DFT results

Q: What does HSE give for monoclinic Se2Sr in C2/c?
A: The calculated band gap is 1.49 eV.

Q: What does TM give for tetragonal Fe2GdSi2 in I4/mmm?
A: The magnetic moment is 1.40 μB per atom.

Q: What does HSE give for trigonal AlInO6W in P312 (+2% biaxial strain in the (10-10) plane, other dimensions held)?
A: The calculated smallest direct gap is 3.756 eV.

Task: estimate the GGA-PBEsol result for tetragonal CuIr2Ta in P4/mmm (on the lattice of TaCo2Cu).
Answer: phonon-limited resistivity at 300 K 6.0 μΩ cm